Computed values

the ethylenediamine-assisted reaction SiH2(GeH3)-GeH3 + H2O (aq, Si-Ge cleavage, SiGe cluster model) (associative attack at 1 molar etchant, with 3 more water molecules included explicitly) was studied in PBE0-D3(BJ)/SMD//B3LYP-D4 (remark: this method missed its lab check; ωB97M-V's barriers for Ge and SiGe are far above those from measured etch rates), where its Gibbs energy barrier at 25 °C (largest rise from the reactants or any minimum reached first) equals 67.7 kJ/mol and its log10 of the Eyring rate per bond in s⁻¹ (25 °C, 1 mol/L of etchant) equals 0.9.

Within LC-ωPBE-D3(BJ)/SMD//B3LYP-D4, Si–C bond cleavage by aqueous HF2⁻ in the low-k organosilicate cluster model SiF3-CH3 (associative attack at 1 molar etchant, with 2 more water molecules included explicitly) (remark: this method missed its lab check) is found to have a Gibbs energy barrier at 25 °C (largest rise from the reactants or any minimum reached first) of 125.6 kJ/mol and a log10 of the Eyring rate per bond in s⁻¹ (25 °C, 1 mol/L of etchant) of -9.2.

H3PO4-mediated In–N bond scission in the InN model cluster In(OH)2(H2O)-NHIn(OH)2(H2O) in water (3 added explicit waters, c(etchant) = 1 mol/L, via initial addition of the new group to the metal) was studied in LC-ωPBE-D3(BJ)/SMD//B3LYP-D4 (remark: this method missed its lab check; the metal has fewer neighbors than in many solids, so may react far more easily than its film; the metal may hold too few waters; ωB97M-V's barriers on metals are below measured ones; forms with a further bridge, which can be much lower, were left out), where its Gibbs energy barrier at 25 °C (largest rise from the reactants or any minimum reached first) equals 82.0 kJ/mol and its log10 of the Eyring rate per bond in s⁻¹ (25 °C, 1 mol/L of etchant) equals -1.6.

Within ωB97M-V/C-PCM//B3LYP-D4, the aqueous cleavage of the B-O bond of [B(OH)2(OOH)-OH]⁻ by H2O2 (keeping its O-O bond) (3 further explicit waters, etchant at 1 mol/L, an alternative to the lowest path found, dissociative path) (remark: this method missed its lab check) is found to have a Gibbs energy barrier at 25 °C (largest rise from the reactants or any minimum reached first) of 54.6 kJ/mol.

Within ωB97M-V/SMD//B3LYP-D4, H3O⁺-mediated Si–O bond hydrolysis in Si(OH)3–OSiH3 (SiO2 cluster model) in aqueous solution (1 further explicit water, etchant at 1 mol/L, associative path) (remark: this method missed its lab check; with so few waters the separated reactants lie too high, so the etchant seems too reactive) is found to have a Gibbs energy barrier at 25 °C (largest rise from the reactants or any minimum reached first) of 75.3 kJ/mol, a log10 of the Eyring rate per bond in s⁻¹ (25 °C, 1 mol/L of etchant) of -0.4 and a log10 of the second-order Eyring rate constant per bond in L mol⁻¹ s⁻¹ (25 °C, dilute limit) of -0.4.

the aqueous cleavage of the Si-O bond of SiF2-O in the ring SiF2O(SiH2O) (a cluster model of strained SiO2) by F⁻ (3 additional explicit water molecules, 1 M etchant, associative pathway, not the lowest path found) was studied in r2SCAN-D4/SMD//B3LYP-D4 (remark: this method missed its lab check; rough, as a constrained structure stands in for a saddle), where its Gibbs energy barrier at 25 °C (largest rise from the reactants or any minimum reached first) equals 41.3 kJ/mol.

water-induced Ge–H bond scission in the GeH(GeH3)2–H cluster model of Ge in aqueous media (extra explicit H2O: 3, medium: pure water, mechanism: direct with no adduct) was studied in LC-ωPBE-D3(BJ)/SMD//B3LYP-D4 (remark: this method missed its lab check; ωB97M-V's barriers for Ge and SiGe are far above those from measured etch rates), where its Gibbs energy barrier at 25 °C (largest rise from the reactants or any minimum reached first) equals 189.4 kJ/mol and its log10 of the Eyring rate per bond in s⁻¹ (25 °C, in pure water) equals -20.4.

the aqueous cleavage of the Si-N bond of Si(NHSiH3)3-NH2 (a cluster model of silicon nitride) by F⁻ with NH4⁺ (3 further explicit waters, etchant at 1 mol/L, its parts already together, associative path) was studied in ωB97M-V/SMD//B3LYP-D4 (remark: this method missed its lab check; ωB97M-V's Si-N barriers are far below those from measured etch rates), where its Gibbs energy barrier at 25 °C (largest rise from the reactants or any minimum reached first) equals 45.1 kJ/mol and its log10 of the Eyring rate per bond in s⁻¹ (25 °C, 1 mol/L of preassociated etchant) equals 4.9.